DFT results

At the r²SCAN+rVV10 level, the Ca2Sn2As3P(1 1 1) surface (C2) (remark: may be polar) shows a surface energy of 0.75 J/m².
At the r2SCAN level, the Ti2Ta3Mo4(1 0 1) surface (I4/mmm) shows a surface energy of 2.61 J/m².
At the r2SCAN level, the Cd3TeSe2(1 3 0) surface (Imm2) shows a surface energy of 0.41 J/m².
At the r2SCAN level, the SrCa2Ti2O7(1 1 0) surface (I4/mmm) (remark: may be polar) shows a surface energy of 3.17 J/m².
At the r2SCAN level, the Ni15CuSi24(10-10) surface (P3m1) (NM calculation) shows a surface energy of 1.58 J/m².
According to r2SCAN, the stannite Cu2ZnGeSe4(1 1 0) surface (I-42m) has a surface energy of 0.48 J/m².
At the r2SCAN level, the HoAg16In15Se16S16(0 2 1) surface (C2) shows a surface energy of 0.43 J/m².
At the r²SCAN+rVV10 level, the AgCu2SbSe4(1 1 2) surface (I-4) shows a surface energy of 0.43 J/m².
According to r2SCAN, the Ti2MnFe3(11-23) surface (P6_3/mmc) has a surface energy of 2.51 J/m².
At the PBEsol level, the CrB-type HfAl(0 6 1) surface (Cmcm) shows a surface energy of 2.01 J/m².
According to r2SCAN, the BaAg3Cd2(11-20) surface (P6/mmm) has a surface energy of 0.70 J/m².
At the r2SCAN level, the La4Cu3Si(0 0 1) surface (Pm) shows a surface energy of 0.94 J/m².